Computed values

amorphous InGaZnO4 cooled from the melt at 270 K/ps, Zn atom (bonded to 4 O; 3.90 Å from the defect) at an O vacancy (charge 0; the missing O was bonded to 1 In, 1 Ga and 2 Zn; nearest metals Ga at 1.5 Å, In at 1.9 Å, Zn at 2.2 Å, Zn at 2.5 Å and In at 3.5 Å) | r2SCAN (remark: such values missed their lab check; a learned potential made the glass) | ⁶⁷Zn NQCC (C_Q): 22.4 MHz | quadrupolar asymmetry parameter ηQ: 0.45
amorphous In-Zn-O with In:Zn = 1:3, Zn atom (with a share of the trapped electrons; neighbours O at 1.94, 2.03 and 2.13 Å; nearest metal Zn at 2.40 Å; 3.83 Å from the defect) at an O vacancy holding one H (charge -1; as H on metal; the missing O was bonded to 2 In and 2 Zn; nearest metals Zn at 1.8 Å, In at 2.0 Å, In at 2.3 Å, Zn at 2.4 Å and Zn at 3.3 Å) | r2SCAN (remark: such values missed their lab check; a learned potential made the glass; it may ionize in a larger cell; metals trap two of the electrons, and in HSE06 such forms are almost never as stable as charge +1) | ⁶⁷Zn NQCC (C_Q): 16.2 MHz | quadrupolar asymmetry parameter ηQ: 0.41
In-Ga-Zn oxide (amorphous, 1:3:2 metal atomic ratio), Zn atom (bonded to 4 O at 1.92 to 2.02 Å), defect-free, quenched sample 3 | LAK on r²SCAN geometries (remark: such values missed their lab check; a learned potential made the glass; the sign means little, as η is near 1) | ⁶⁷Zn NQCC (C_Q): -14.3 MHz
amorphous In-Ga-Zn oxide (In:Ga:Zn = 4:2:3), Zn atom (bonded to 4 O at 1.96 to 2.03 Å), defect-free, quenched sample 5 | LAK on r²SCAN geometries (remark: such values missed their lab check; a learned potential made the glass) | ⁶⁷Zn NQCC (C_Q): -13.1 MHz
amorphous Ga-Zn-O with Ga:Zn = 1:5, Zn atom (bonded to 4 O; 2.52 Å from the defect) at interstitial H (charge +1; as a hydroxyl; nearest metals Zn at 2.4 Å, Zn at 2.5 Å, Zn at 2.5 Å, Zn at 2.6 Å and Zn at 2.6 Å) | LAK on r²SCAN geometries (remark: such values missed their lab check; a learned potential made the glass; the sign means little, as η is near 1) | ⁶⁷Zn NQCC (C_Q): -25.4 MHz
In-Ga-Zn oxide (amorphous, 2:2:1 metal atomic ratio), Zn atom (bonded to 4 O; 3.28 Å from the defect) at interstitial H (charge -1; as H on metal; nearest metals In at 1.8 Å, Ga at 1.9 Å, Zn at 3.3 Å, In at 3.4 Å and In at 3.4 Å) | r2SCAN (remark: such values missed their lab check; a learned potential made the glass; usually not the lowest form at this charge; includes a lasting rearrangement of the glass; the sign means little, as η is near 1) | ⁶⁷Zn NQCC (C_Q): 21.4 MHz | quadrupolar asymmetry parameter ηQ: 0.98
In-Ga-Zn oxide (amorphous, 1:1:4 metal atomic ratio), Zn atom (bonded to 3 O; to 4 O without the defect; 3.81 Å from the defect) at an O vacancy holding one H (charge +1; as H on metal; the missing O was bonded to 1 In and 2 Zn; nearest metals Zn at 1.8 Å, In at 2.0 Å, Zn at 3.0 Å, Zn at 3.1 Å and Ga at 3.1 Å) | r2SCAN (remark: such values missed their lab check; a learned potential made the glass) | ⁶⁷Zn NQCC (C_Q): 53.7 MHz | quadrupolar asymmetry parameter ηQ: 0.40
amorphous In-Zn-O with In:Zn = 1:1, Zn atom (bonded to 4 O at 1.91 to 2.01 Å), defect-free, quenched sample 1 | HSE06 on r²SCAN geometries (remark: such values missed their lab check; a learned potential made the glass) | ⁶⁷Zn NQCC (C_Q): 10.1 MHz
In-Ga-Zn oxide (amorphous, 5:1:6 metal atomic ratio), Zn atom (bonded to 4 O; 2.52 Å from the defect) at interstitial H (charge +1; as a hydroxyl; nearest metals Zn at 2.2 Å, Zn at 2.5 Å, In at 2.6 Å, In at 2.7 Å and Ga at 2.9 Å) | LAK on r²SCAN geometries (remark: such values missed their lab check; a learned potential made the glass) | ⁶⁷Zn NQCC (C_Q): 29.6 MHz
In-Ga-Zn oxide (amorphous, 1:3:6 metal atomic ratio), Zn atom (bonded to 4 O; 2.89 Å from the defect) at interstitial H (charge -1; as a hydroxyl; nearest metals Zn at 2.3 Å, Zn at 2.4 Å, Ga at 2.4 Å, Zn at 2.7 Å and Zn at 2.9 Å) | HSE06 on r²SCAN geometries (remark: such values missed their lab check; a learned potential made the glass; metals trap two of the electrons, and in HSE06 such forms are almost never as stable as charge +1) | ⁶⁷Zn NQCC (C_Q): 17.7 MHz
In-Ga-Zn oxide (amorphous, 5:1:3 metal atomic ratio), Zn atom (neighbours O at 1.90, 1.93, 1.94 and 2.03 Å; nearest metal Zn at 2.90 Å; 2.32 Å from the defect) at interstitial H (charge +1; as a hydroxyl; nearest metals Zn at 2.3 Å, Zn at 2.6 Å, In at 2.6 Å, In at 2.6 Å and Ga at 2.8 Å) | HSE06 on r²SCAN geometries (remark: such values missed their lab check; a learned potential made the glass) | ⁶⁷Zn NQCC (C_Q): 17.9 MHz | quadrupolar asymmetry parameter ηQ: 0.10
amorphous Ga-Zn oxide (Ga:Zn = 1:2), Zn atom (bonded to 3 O and 1 H; to 4 O without the defect; 1.76 Å from the defect) at an O vacancy holding one H (charge -1; as H on metal; the missing O was bonded to 1 Ga and 3 Zn; nearest metals Zn at 1.5 Å, Zn at 1.6 Å, Zn at 1.8 Å, Zn at 2.0 Å and Zn at 3.3 Å) | r2SCAN (remark: such values missed their lab check; a learned potential made the glass; metals trap two of the electrons, and in HSE06 such forms are almost never as stable as charge +1) | ⁶⁷Zn NQCC (C_Q): -23.8 MHz | quadrupolar asymmetry parameter ηQ: 0.74
In-Ga-Zn oxide (amorphous, 1:1:2 metal atomic ratio), Zn atom (bonded to 4 O; 3.94 Å from the defect) at interstitial H (charge +1; as a hydroxyl; nearest metals Zn at 2.3 Å, Zn at 2.5 Å, Ga at 2.5 Å, In at 2.9 Å and Ga at 3.0 Å) | r2SCAN (remark: such values missed their lab check; a learned potential made the glass) | ⁶⁷Zn NQCC (C_Q): -8.0 MHz | quadrupolar asymmetry parameter ηQ: 0.06
amorphous In-Zn-O with In:Zn = 1:2, Zn atom (bonded to 4 O at 1.91 to 2.02 Å) (the higher in coupling of 2 such), defect-free, quenched sample 1 | LAK on r²SCAN geometries (remark: such values missed their lab check; a learned potential made the glass) | ⁶⁷Zn NQCC (C_Q): 31.0 MHz
In-Ga-Zn oxide (amorphous, 3:1:2 metal atomic ratio), Zn atom (bonded to 4 O; 3.01 Å from the defect) at an O vacancy holding one H (charge -1; as H on metal; the missing O was bonded to 3 In and 1 Zn; nearest metals Zn at 1.7 Å, In at 2.1 Å, In at 2.4 Å, In at 2.5 Å and In at 3.5 Å) | HSE06 on r²SCAN geometries (remark: such values missed their lab check; a learned potential made the glass; it may ionize in a larger cell; metals trap two of the electrons, and in HSE06 such forms are almost never as stable as charge +1) | ⁶⁷Zn NQCC (C_Q): -18.1 MHz
amorphous In-Ga-Zn oxide (In:Ga:Zn = 1:2:1), Zn atom (bonded to 4 O at 1.90 to 2.14 Å), defect-free, quenched sample 3 | r2SCAN (remark: such values missed their lab check; a learned potential made the glass; the sign means little, as η is near 1) | ⁶⁷Zn NQCC (C_Q): -24.7 MHz | quadrupolar asymmetry parameter ηQ: 0.91
amorphous Ga-Zn oxide (Ga:Zn = 2:1), Zn atom (bonded to 4 O; 3.95 Å from the defect) at interstitial H (charge -1; as H on metal; nearest metals Zn at 1.6 Å, Zn at 1.7 Å, Zn at 2.4 Å, Zn at 2.8 Å and Ga at 3.5 Å) | LAK on r²SCAN geometries (remark: such values missed their lab check; a learned potential made the glass; usually not the lowest form at this charge; includes a lasting rearrangement of the glass) | ⁶⁷Zn NQCC (C_Q): 27.2 MHz